First-principles data

Task: estimate the r2SCAN+rVV10 result for RbZn$_{4}$As$_{3}$ (P6$_{3}$/mmc).
Answer: crystal density 5.36 g/cc, energy above the convex hull of competing phases 24 meV atom⁻¹ and cohesion energy 2.45 eV per atom

Q: What does r2SCAN+rVV10 give for AgBiP2S6 (P-31c)?
A: The crystal density is 4.13 g/cc, the energy above the convex hull of competing phases is 7 meV atom⁻¹ and the cohesion energy is 3.47 eV per atom.

Q: What does r2SCAN give for Zn$_{2}$Al (P$\bar{3}$m1)?
A: The crystal density is 5.85 g/cc, the energy above the convex hull of competing phases is 23 meV atom⁻¹, the cohesion energy is 2.16 eV per atom and the density of states at the Fermi level is 0.24 per eV per atom.

Q: What does r2SCAN+U give for MnO(SO$_{4}$) (P4/n)?
A: The crystal density is 3.93 g/cc.

Task: estimate the PBE result for brownmillerite-type Ca$_{2}$Al$_{2}$O$_{5}$.
Answer: crystal density 3.41 g/cc, energy above the convex hull of competing phases 21 meV atom⁻¹ and cohesion energy 5.93 eV per atom
In the lab, it shows a density of 3.481 g/cm³ (X-ray density).

Q: What does r2SCAN give for NiAs-type FeSe?
A: The crystal density is 6.33 g/cc, the energy above the convex hull of competing phases is 152 meV atom⁻¹, the cohesion energy is 3.86 eV per atom and the density of states at the Fermi level is 0.64 per eV per atom.
When it is measured, the density is 6.7 g/cm³ (hexagonal, 298 K). When FeSe (P4/nmm) is measured, the cohesive energy is 707 kJ/mol (heats of formation).

Task: estimate the r2SCAN+D4 result for C$_{5}$H$_{10}$PN (Pm).
Answer: crystal density 0.80 g/cc

Task: estimate the r2SCAN result for Ac$_{2}$CuO$_{4}$ (I4/mmm).
Answer: crystal density 8.75 g/cc, energy above the convex hull of competing phases 17 meV atom⁻¹ and cohesion energy 5.98 eV per atom

Task: estimate the r2SCAN result for Cs2Cu3HfF12 (R-3m).
Answer: crystal density 4.75 g/cc, energy above the convex hull of competing phases 1 meV atom⁻¹ and cohesion energy 4.44 eV per atom

Q: What does r2SCAN give for Zr$_{2}$RhH$_{4}$ (I4/mcm)?
A: The crystal density is 7.38 g/cc, the cohesion energy is 4.21 eV per atom and the density of states at the Fermi level is 0.356 per eV per atom.

Task: estimate the r2SCAN+rVV10 result for KPbBi (P6$_{3}$mc).
Answer: crystal density 6.48 g/cc, energy above the convex hull of competing phases 23 meV atom⁻¹ and cohesion energy 2.53 eV per atom

Q: What does r2SCAN+rVV10 give for SnAsSe$_{3}$ (R3m)?
A: The crystal density is 5.86 g/cc, the energy above the convex hull of competing phases is 81 meV atom⁻¹, the cohesion energy is 3.16 eV per atom and the density of states at the Fermi level is 0.50 per eV per atom.

Task: estimate the PBE result for LiYPtPb (F$\bar{4}$3m).
Answer: crystal density 10.31 g/cc, energy above the convex hull of competing phases 32 meV atom⁻¹, cohesion energy 4.31 eV per atom and density of states at the Fermi level 0.006 per eV per atom

Q: What does r2SCAN give for LuMnSn (P4/nmm)?
A: The crystal density is 8.60 g/cc, the cohesion energy is 4.08 eV per atom and the density of states at the Fermi level is 0.395 per eV per atom.

Q: What does r2SCAN+rVV10 give for RbCuCrF$_{6}$ (C2)?
A: The crystal density is 4.13 g/cc, the energy above the convex hull of competing phases is 15 meV atom⁻¹ and the cohesion energy is 4.30 eV per atom.

Task: estimate the r2SCAN result for Ac$_{2}$ZnTiO$_{6}$ (Fm$\bar{3}$m).
Answer: crystal density 8.66 g/cc, energy above the convex hull of competing phases -11 meV atom⁻¹ and cohesion energy 6.28 eV per atom